First-principles data

We ran B2GP-PLYP-D3(BJ)//ωB97X-D3(BJ) on the gas-phase dissociative electron attachment e⁻ + MnBr(CO) → Mn(CO) + Br⁻ (remark: not checked against measurements; spin-contaminated; a ligand is only loosely held, with no true bond) and found that its thermochemical onset at 0 K is -0.10 eV.
We ran B2GP-PLYP-D3(BJ)//ωB97X-D3(BJ) on the gas-phase dissociation SiH3(iPr) → SiH3 + iPr (remark: not checked against measurements) and found that its 0 K bond dissociation energy is 3.36 eV.
We ran r2SCAN+rVV10 on the reaction 1/2 H2(g) → H(surface) on reconstructed clean β-Ga2O3(010) surface after adsorption of 2.9 H/nm² (1.37 nm^2 surface supercell) (remark: not checked against measurements; a rebuilt layer, which a real surface needn't reach) and found that its average reaction energy from zero to this coverage is -0.70 eV.
We ran rev-vdW-DF2 on cyclo[C(CH3)CH2CH2CH2CH] adsorbed on Sc/Si-terminated ScSi(010) (axes c < a < b) (remark: this method missed its lab check on binding energies; the program warned about an electronic state) and found that its Gibbs free energy change on adsorption (harmonic) at 200 °C and 10 Pa is 0.39 eV, its Gibbs free energy change on adsorption (harmonic) at 300 °C and 10 Pa is 0.65 eV and its Gibbs free energy change on adsorption (harmonic) at 400 °C and 10 Pa is 0.90 eV.
When the gas-phase dissociative electron attachment e⁻ + tBu-dad → (CH3)3CNCHCHN + tBu⁻ (parent molecule: 1,4-di-tert-butyl-1,4-diazabutadiene) is calculated with r2SCAN-D4//ωB97X-D3(BJ) (remark: not checked against measurements), the thermochemical onset at 0 K is 3.02 eV.
We ran LAK on O_N in an amorphous-HfO2 stack between TiN(001) electrodes carrying 5.2×10¹⁴ additional O per cm² (located in the electrode at a distance of 4.3 Å from interface #1, CN = 6 (Ti), areal concentration 8.6×10¹³ cm⁻²) (remark: one site in one model; not checked against measurements) and found that its E^f at E_F of the metal electrode, vs. O2 and N2 molecules is -1.62 eV.
When anatase TiO2 with 2 V for Ti and 2 N for O in 8 formula units (lowest arrangement found, stress-free, space group P21, the ideal anatase cell's axes a ≤ b) is calculated with DFT-LDA (remark: not checked against measurements), the a is 3.759 Å, the cell length b is 3.759 Å, the c-axis lattice constant is 9.270 Å, the formula-unit volume is 32.74 Å^3 and the largest deviation of α, β or γ from 90° is 0.3 degrees.
When the reaction SiCl3* + H* → SiCl2* + HCl(g) (elimination from an adsorbed fragment; the group's Cl leaves with the other site's H, and its Si atom bonds to that site) at the two atoms of one dimer (Si-SiCl3 and Si-H) on H-terminated Si(001)-(2×1) except at the reaction site (periodic surface cell, 2.36 nm²) is calculated with r2SCAN+rVV10, the ZPE correction to the barrier is -0.10 eV and the ΔE_ZPE of the reaction, with the products at infinite separation is -0.07 eV.
When the etch step *Hf + *OH + HCl(g) + H2O(g) → *Hf-Cl + H2O(g) + H2O(g) (HCl turning OH into H2O, with H2O as the proton's relay) on OH-terminated a-HfO2, 6.7 OH/nm² (1.19 nm^2 surface supercell) is calculated with r2SCAN+rVV10 (remark: not checked against measurements; no saddle was found; one patch of a glass that a learned potential made; the barrier from the intact adsorbed state is unknown), the ΔE‡ relative to the initial state is 0.00 eV and the overall activation energy with desorption included, taken as the largest climb from any state to a later one is 1.32 eV.
When amorphous InGaZnO4 (cooled at 270 K/ps) is calculated with DD-PBE0 (remark: a learned potential made the glass), the electronic dielectric constant ε_∞ is 3.58.
When the reaction Co(CO)3(NO) → Co(CO)2(NO)* + CO* on bare Cu(111) (0.88 nm² cell) is calculated with optB88-vdW//r2SCAN+rVV10 (remark: not checked against measurements), the adsorbed-product state energy with respect to the isolated reactants is -1.18 eV.
When the gas-phase dissociative electron attachment e⁻ + Zr(OMe)2 → Zr(OMe)⁻ + OCH3 is calculated with CCSD(T)//ωB97X-D3(BJ) (remark: not checked against measurements; a ground state's spin is unsure), the thermochemical onset at 0 K is 4.59 eV.
We ran ωB97M-V//r2SCAN+rVV10 on the ligand transfer F* + SiCl2(CH3)2 → Cl* + SiFCl(CH3)2, which hands Cl to a top In atom (originally bonded to 6 F) on (01-12) facet of InF3 (1.17 nm^2 surface supercell) (remark: r2SCAN+rVV10 missed its lab check on barriers) and found that its intrinsic barrier from the adsorbed state is 0.24 eV, its E_TS relative to the separated reactants is -0.26 eV, its reverse activation barrier relative to the adsorbed products is 0.97 eV and its overall activation energy with desorption included, taken as the largest climb from any state to a later one is 0.45 eV.
When the short-circuited Pt/BaTiO3/Pt heterostructure (tetragonal P4mm film, all layers (001)-oriented) (21 cation planes thick, ending in TiO2, fcc Pt strained to fit the film, abrupt single-domain model) is calculated with r2SCAN+rVV10 (remark: not checked against measurements; carriers spilled into the film in r2SCAN+rVV10, so barriers and fields reflect a pinned band edge, not the interface), the thickness-direction zero-field polarization of the structure midway through the film is 28.4 μC/cm2 and the electric displacement at the centre of the film is 27.7 μC/cm2.
We ran hybrid DFT (HSE06) on Cu_Ge in Ge (total magnetization (μB): 1 for q = 0, 2 for q = -1) (remark: the spin is unsure) and found that its (0/-1) defect level above the top of the valence band is 0.15 eV and its (0/-1) defect level below the bottom of the conduction band is 0.64 eV. Experiment gives Ge (Fd-3m) a defect level above the valence band of 0.31 eV (for Cu, acceptor) and a defect level below the conduction band of 0.26 eV (for Cu, acceptor).
We ran ωB97M-V//r2SCAN+rVV10 on the reaction N-H* + Ru(EtCp)2 → N-Ru(EtCp)* + EtCpH (Ru(EtCp)2 = bis(ethylcyclopentadienyl)ruthenium) at a full inhibitor layer of CF3COOH (bound by CF3COOH + NH2* → C2O2F3* + NH3; 3.4 per nm²), less one molecule per cell, on amorphous Si3N4, surface groups: 4.3 NH2/nm² + 4.3 NH/nm² (simulation cell cross-section 1.16 nm²) (remark: not checked against measurements; its edge-sharing tetrahedra may be unusually reactive; one patch of a glass that a learned potential made; the slab has a lower form) and found that its apparent activation energy relative to the separated reactants is 2.41 eV, its transition-state energy relative to the adsorbed state is 3.39 eV, its increase in TS energy caused by the inhibitor, relative to the uninhibited surface, each at its best site is 0.43 eV, its adsorbed-product state energy with respect to the isolated reactants is 1.56 eV and its energy of the separated products relative to the separated reactants is 2.55 eV.
We ran r2SCAN-D4//ωB97X-D3(BJ) on dissociative electron capture by gaseous GaH2(PH3) to give GaH(PH3) + H⁻ (remark: not checked against measurements) and found that its thermochemical onset at 0 K is 1.44 eV.
We ran rev-vdW-DF2 on the surface reaction CCH2CHC_ads → CCHCHC_ads + H_ads on single-crystal Ir(111) (remark: this method missed its lab check) and found that its activation energy from the adsorbed reactant is 0.80 eV.
We ran a mean-field microkinetic model on optB88-vdW//rev-vdW-DF2 (worse than guessing on published processes) on thermally activated ALD of RhSi on Si-terminated RhSi(011) (MnP-type cell with b < a < c) with Rh(C5H7O2)3 in the first half-cycle and SiH3N(CH3)2 in the second (doses: 10 Pa for 2 s then 100 Pa for 10 s, with 5 s purges, acac: acetylacetonate) (remark: this model missed its lab check; growth from the precursor alone may be false; the model has no sink for the precursor's carbon, so any that stays limits growth; no growth of RhSi, with solid SiC favoured; that may be false, as this functional puts deposition too far uphill) and found that its net growth per cycle (GPC) of Rh at 100 °C is 0.00 atoms/nm² and its net growth per cycle (GPC) of Si at 100 °C is 0.00 atoms/nm².
When Al_Mo in 2H-MoSe2 is calculated with DD-RSH-CAM (remark: this method missed its lab check), the highest stable defect charge state is 0.00 e and the lowest value of q among the stable charge states is -2 e.
When the tetragonal polymorph of HfO2 (P42/nmc) with 12.5% of its cation sites taken by In and 12.5% by Ta (unstressed, disorder represented by a single Hf24In4Ta4O64 quasirandom cell) is calculated with r2SCAN+rVV10 (remark: not checked against measurements; the tetragonal cell is distorted, and is tetragonal only on average), the average ion-clamped dielectric constant ε_∞ is 4.78.
We ran HSE06 on r2SCAN geometries on a Zn atom (neighbours O at 1.82 and 1.97 Å; nearest metal Ga at 2.58 Å; 1.52 Å from the defect) with the most spin in its sphere at an O vacancy (charge +1; the missing O was bonded to 1 Ga and 2 Zn; nearest metals Zn at 1.5 Å, Ga at 2.0 Å, Zn at 2.8 Å, Ga at 3.0 Å and Zn at 3.1 Å) in gallium zinc oxide (amorphous, 2 Ga per 1 Zn) (remark: not checked against measurements; a learned potential made the glass; the isotropic part lacks core polarization; this form is never the stable one in HSE06) and found that its ⁶⁷Zn isotropic hyperfine parameter A_iso is 399 MHz, its smallest-magnitude principal value of the ⁶⁷Zn hyperfine tensor is 384 MHz, its intermediate-magnitude principal component of the zinc-67 hyperfine interaction is 391 MHz and its principal ⁶⁷Zn hyperfine coupling constant of largest magnitude is 423 MHz.
We ran rev-vdW-DF2 on gaseous Al2(C4H10NO)2(Me)4 in the saturated vapor over solid Al2(C4H10NO)2(Me)4 (C4H10NO has SMILES CNCCC[O-]) (molecular crystal, sp. gr. P21/c, Z(primitive) = 2) (remark: this method missed its lab check on differences between like compounds; melting and decomposition are ignored; this method overstates metal-organics' vapor pressures, on average over tenfold; this functional's sublimation energies depend on the pseudopotentials) and found that its gas-phase mole fraction at the 1 Torr saturation temperature is 0.070.
We ran HSE06 on r2SCAN geometries on an O atom (bonded to 1 In, 1 Ga and 1 Zn at 1.83 to 2.10 Å) in a-In–Ga–Zn–O with cation ratio In:Ga:Zn = 3:1:1 (non-defective cell, melt-quench realization 1) (remark: such values missed their lab check; a learned potential made the glass) and found that its ¹⁷O quadrupole coupling C_Q (eQV_zz/h) is 4.47 MHz.
We ran ωB97X-D3(BJ) on gaseous BClI⁺ (singlet, cation of: chloroiodoboron) and found that its net Hirshfeld charge on the B atom is 0.31 e, its net Hirshfeld charge on the Cl atom is 0.25 e and its net Hirshfeld charge on the I atom is 0.44 e.
When the model's 32 S atoms bonded to three Mo in the monolayer MoS2 in a stack of amorphous SiO2 on monolayer MoS2 is calculated with PBEsol on HSE06+D3(BJ) geometries (remark: atoms' shifts narrowly missed their lab check; one small model of the interface), the mean initial-state S 2p binding-energy shift (relative to the mean line inside the monolayer MoS2) is 0.00 eV, the lowest initial-state S 2p binding-energy shift (relative to the mean line inside the monolayer MoS2) is -0.05 eV and the highest initial-state S 2p binding-energy shift (relative to the mean line inside the monolayer MoS2) is 0.12 eV.
We ran optB88-vdW//r2SCAN+rVV10 on the reaction [CH3O3S]* + Hf(NMe2)4 → NMe2* + [CH3O3S]Hf(NMe2)3 (Hf(NMe2)4 = tetrakis(dimethylamido)hafnium) at a full inhibitor layer of methanesulfonic acid (bound by MeSO3H + OH* → CH3SO3* + H2O; 3.4 per nm²) on amorphous SiO2 film surface with an areal OH density of 4.1/nm² (simulation cell cross-section 1.45 nm²) (remark: not checked against measurements; one patch of a glass that a learned potential made; the slab has a lower form) and found that its adsorbed-product state energy with respect to the isolated reactants is -1.78 eV.
When a Zn atom (bonded to 5 O; 3.51 Å from the defect) at interstitial H (charge +1; as a hydroxyl; nearest metals Zn at 2.4 Å, Zn at 2.5 Å, Zn at 2.5 Å, Zn at 2.6 Å and Zn at 2.7 Å) in amorphous In-Zn oxide (In:Zn = 1:5) is calculated with DFT (r2SCAN) (remark: such values missed their lab check; a learned potential made the glass; includes a lasting rearrangement of the glass; the sign means little, as η is near 1), the C_Q(⁶⁷Zn) is -8.7 MHz and the quadrupolar asymmetry parameter η_Q is 0.96.
We ran r2SCAN+rVV10 on a shorted capacitor of tetragonal (P4mm) BaTiO3 (001) between TiC(001) electrodes (16 cation planes thick, ending in TiO2 below and BaO above, rock-salt TiC strained to fit the film, abrupt single-domain model, at the bottom electrode) (remark: this method missed its lab check; the electrode is strained by up to 8.2%; sensitive to the k-mesh; carriers spilled into the film in r2SCAN+rVV10, so barriers and fields reflect a pinned band edge, not the interface; includes any change in the interface's bonding) and found that its change in the interfacial barrier E_C − E_F on ferroelectric switching (P away from minus toward the electrode) is 0.84 eV, its change in electron Schottky barrier height on polarization reversal, scaled to a thick film (P away from minus toward the electrode) is 0.92 eV and its effective screening length is 0.118 Å.
When B11 TiCu (single-crystalline, (001) top surface, in-plane current with I ⟂ [100], specularity parameter p = 0 at all surfaces) is calculated with r2SCAN + a Boltzmann size-effect model (remark: not checked against measurements; its bulk resistivity comes from a calculation that missed its lab check), the line resistivity at 295 K (5 nm CD, aspect ratio 1) is 34.1 micro-ohm cm, the line resistivity at 295 K (10 nm CD, aspect ratio 1) is 24.8 micro-ohm cm and the line resistivity at 295 K (20 nm CD, aspect ratio 1) is 20.2 micro-ohm cm.
We ran RPBE//rev-vdW-DF2 on the reaction Ti(N(CH3)2)3(Cp)* → Ti(cyclo[CCHCHCHCH])(N(CH3)2)3* + H* on Si-terminated C49-TiSi2(021) (axes a < c < b) and found that its energy of the activated complex relative to the reactant in the gas phase is 1.95 eV.
When the reaction C3H9OSi* + H2O → C3H10OSi + OH* at a full inhibitor layer of (dimethylamino)trimethylsilane (bound by SiMe3(NMe2) + H* → SiC3H9* + C2H7N; 2.7 per nm²) on amorphous MoO3, OH coverage 4.1 nm⁻² (native MoOx model) (10 Pa gas pressure, 1.46 nm² cell) is calculated with transition-state theory on HSE06-D3(BJ)//r2SCAN+rVV10 (remark: r2SCAN+rVV10 missed its lab check on layers' densities and losses; a higher saddle may lie on the way; one patch of a glass that a learned potential made; the loss may only thin the layer), the log10 of the site-normalised net rate (s⁻¹) at 150 °C, parallel reactions not considered is 0.5, the log10 of the site-normalised net rate (s⁻¹) at 250 °C, parallel reactions not considered is 0.5, the log10 of the site-normalised net rate (s⁻¹) at 350 °C, parallel reactions not considered is 0.6 and the log10 of the site-normalised net rate (s⁻¹) at 450 °C, parallel reactions not considered is 0.6.